Calculated properties

PET-OMat-S (machine-learned potential) run on AgCu4Al5 in No. 12, +3.6% uniaxial deformation along [010] finished: strain energy E_s = 7.554 meV atom⁻¹, σ (uniaxial, tension positive) = 4.514 GPa
MACE-MPA-0 (machine-learned potential) run on YSc4InN6 in No. 38, (001) plane strained biaxially by +1.2% finished: strain energy E_s = 2.375 meV atom⁻¹, ⟨σ_∥⟩ (tension positive) = 2.184 GPa
MACE-MPA-0 (machine-learned potential) run on TaNbP2 in No. 44, -0.5% uniaxial deformation along [100] finished: strain energy E_s = 0.363 meV atom⁻¹, σ (uniaxial, tension positive) = -1.511 GPa
DFT-PBEsol run on RuNiSi2 in P21, -1.2% biaxial strain in the (001) plane finished: strain energy E_s = 4.283 meV atom⁻¹, ⟨σ_∥⟩ (tension positive) = -4.747 GPa
MACE-MPA-0 (machine-learned potential) run on CoAgAl2 in P4/mmm, +2% uniaxial strain along [001], other dimensions held finished: strain energy E_s = 2.462 meV atom⁻¹, σ (uniaxial, tension positive) = 2.772 GPa
DFT-PBEsol run on ceria (CeO2), (111) plane strained biaxially by +0.5% finished: strain energy E_s = 0.394 meV atom⁻¹, ⟨σ_∥⟩ (tension positive) = 1.233 GPa
PET-OMAD-S (machine-learned potential) run on GaAlNAs in No. 156, under +4.5% shear between [0001] and [1-100] finished: strain energy E_s = 3.708 meV atom⁻¹, shear stress = 1.635 GPa
CHGNet 0.3.0 (machine-learned potential) run on Ti4CN3 in R-3m, +3% biaxial strain in the (0001) plane finished: strain energy E_s = 16.90 meV atom⁻¹, ⟨σ_∥⟩ (tension positive) = 9.260 GPa
SevenNet-l3i5 (machine-learned potential) run on GaAl5N6 in No. 157, (11-20) plane strained biaxially by +2% finished: strain energy E_s = 9.996 meV atom⁻¹, ⟨σ_∥⟩ (tension positive) = 7.281 GPa
PET-OMAD-S (machine-learned potential) run on In5AlN6 in No. 115, (001) plane strained biaxially by +0.75% finished: strain energy E_s = 0.724 meV atom⁻¹, ⟨σ_∥⟩ (tension positive) = 1.055 GPa
rev-vdW-DF2 run on Mo2SeTe3 in Imm2, -1% biaxial strain in the (010) plane finished: strain energy E_s = 2.582 meV atom⁻¹, ⟨σ_∥⟩ (tension positive) = -1.649 GPa
DFT-PBEsol run on GeSi3 in No. 44, (010) plane strained biaxially by +0.5% finished: strain energy E_s = 0.668 meV atom⁻¹, ⟨σ_∥⟩ (tension positive) = 1.049 GPa
revTPSS run on YLuO3 in No. 156, (0001) plane strained biaxially by +1.2% finished: strain energy E_s = 3.131 meV atom⁻¹, ⟨σ_∥⟩ (tension positive) = 3.359 GPa
PET-OMat-S+D3(BJ) (machine-learned potential) run on o-LiMnO2, (010) plane strained biaxially by +1.5% finished: strain energy E_s = 3.414 meV atom⁻¹, ⟨σ_∥⟩ (tension positive) = 3.713 GPa
GFN1-xTB (tight binding) run on SiC in P3m1, -2.4% biaxial strain in the (10-10) plane finished: strain energy E_s = 19.08 meV atom⁻¹, ⟨σ_∥⟩ (tension positive) = -11.59 GPa
PET-OMat-S (machine-learned potential) run on ferruccite (NaBF4), (001) plane strained biaxially by +2% finished: strain energy E_s = 1.451 meV atom⁻¹, ⟨σ_∥⟩ (tension positive) = 0.863 GPa